DFT results

| formula | system | method | remark | ε(+2/0) − E_VBM, GaAs [eV] | ε(0/-2) − E_VBM, GaAs [eV] |
|---|---|---|---|---|---|
| arsenic vacancy with H added, close to the interface between Al2O3 and Ga-terminated GaAs(001) | distance into GaAs from interface 1: 1.7 Å (upper cation-terminated (001) face of GaAs, Al2O3 overlayer) | TASK | one site in one model; the passivant doesn't stay bonded at the defect; includes a wider rearrangement of the stack; its depth differs with its charge; the same calculation in HSE06 missed its lab check | 0.19 | 1.11 |